{"formula": "GdScO3 (gadolinium scandium oxide)", "sg": "P21/m, No. 11", "case": "(001) surface plane, 12.0 Å thick layer", "xc": "r²SCAN", "net magnetic moment [μB per atom]": 1.40}
{"formula": "Fe3GaSi2 (iron gallium silicide)", "sg": "P6/mmm, No. 191", "xc": "HISS", "net magnetic moment [μB per atom]": 1.05}
{"formula": "Ca2RhF8 (calcium rhodium fluoride)", "sg": "C2/m, No. 12", "case": "(100) surface plane, 9.0 Å thick layer", "xc": "r²SCAN", "net magnetic moment [μB per atom]": 0.09}
{"formula": "MnFeB3 (manganese iron boride)", "sg": "Cmcm, No. 63", "case": "(001) surface plane, 7.4 Å thick layer", "xc": "r2SCAN+rVV10", "net magnetic moment [μB per atom]": 0.84}